Computed values

Al5Sr5Ge (P-6m2, no. 187) / r2SCAN / unscreened plasma energy of free electrons 2.45 eV / least unscreened plasma energy over polarisations 2.36 eV / lowest plasmon 11.53 eV / sunlight absorbed by an opaque piece 46 % / daylight through a 10 nm film 24 % / width of hyperbolic range 0.00 eV
AgPd6Mo (P4/mmm, no. 123) / r2SCAN / unscreened plasma energy of free electrons 3.25 eV / least unscreened plasma energy over polarisations 1.85 eV / lowest plasmon 8.09 eV / plasmonic quality −ε1/ε2 at 633 nm 0.33 / sunlight absorbed by an opaque piece 32 % / daylight through a 10 nm film 12 %
Zn8Mg3Sr3 (Immm, no. 71) / r2SCAN / unscreened plasma energy of free electrons 3.88 eV / least unscreened plasma energy over polarisations 3.46 eV / lowest plasmon 11.00 eV / plasmonic quality −ε1/ε2 at 633 nm 1.0 / sunlight absorbed by an opaque piece 28 % / daylight through a 10 nm film 28 %
Sn7In2 (P-31m, no. 162) / r2SCAN / unscreened plasma energy of free electrons 9.30 eV / least unscreened plasma energy over polarisations 8.69 eV / lowest plasmon 12.75 eV / plasmonic quality −ε1/ε2 at 633 nm 1.5 / sunlight absorbed by an opaque piece 12 % / daylight through a 10 nm film 11 %
AlZn7Ca2 (P-4m2, no. 115) / r2SCAN / unscreened plasma energy of free electrons 6.56 eV / least unscreened plasma energy over polarisations 5.74 eV / lowest plasmon 12.26 eV / plasmonic quality −ε1/ε2 at 633 nm 0.89 / sunlight absorbed by an opaque piece 27 % / daylight through a 10 nm film 30 %
ordered Sc2PdIn0.5Ga0.5 (R-3m, no. 166) / r2SCAN / unscreened plasma energy of free electrons 4.85 eV / least unscreened plasma energy over polarisations 4.79 eV / lowest plasmon 12.97 eV / sunlight absorbed by an opaque piece 49 % / daylight through a 10 nm film 42 % / width of hyperbolic range 0.00 eV
CaY2Cu2AgIn3 (Amm2) / r2SCAN / unscreened plasma energy of free electrons 3.87 eV / least unscreened plasma energy over polarisations 2.94 eV / lowest plasmon 12.01 eV / plasmonic quality −ε1/ε2 at 633 nm 0.00 / sunlight absorbed by an opaque piece 41 % / daylight through a 10 nm film 26 %
Ru2Ca2Ge2C (C2/m, no. 12) / r2SCAN / unscreened plasma energy of free electrons 3.50 eV / least unscreened plasma energy over polarisations 1.94 eV / lowest plasmon 13.19 eV / sunlight absorbed by an opaque piece 52 % / daylight through a 10 nm film 30 % / width of hyperbolic range 0.00 eV
Zn4Cu3PdLa2 (P-4m2, no. 115) / r2SCAN / unscreened plasma energy of free electrons 4.02 eV / least unscreened plasma energy over polarisations 3.13 eV / lowest plasmon 11.83 eV / plasmonic quality −ε1/ε2 at 633 nm 1.0 / sunlight absorbed by an opaque piece 30 % / daylight through a 10 nm film 34 %
InAu4 (Imma, no. 74) / r2SCAN / unscreened plasma energy of free electrons 6.87 eV / least unscreened plasma energy over polarisations 5.67 eV / plasmonic quality −ε1/ε2 at 633 nm 0.96 / sunlight absorbed by an opaque piece 24 % / daylight through a 10 nm film 27 % / width of hyperbolic range 0.00 eV
RuCr4Nb5 (P4/mmm, no. 123) / r2SCAN / unscreened plasma energy of free electrons 5.28 eV / least unscreened plasma energy over polarisations 4.33 eV / lowest plasmon 11.08 eV / sunlight absorbed by an opaque piece 39 % / daylight through a 10 nm film 12 % / width of hyperbolic range 0.00 eV
GaZnAg6Sr2 (C2/m, no. 12) / r2SCAN / unscreened plasma energy of free electrons 4.14 eV / least unscreened plasma energy over polarisations 3.52 eV / lowest plasmon 7.84 eV / plasmonic quality −ε1/ε2 at 633 nm 0.91 / sunlight absorbed by an opaque piece 27 % / daylight through a 10 nm film 35 %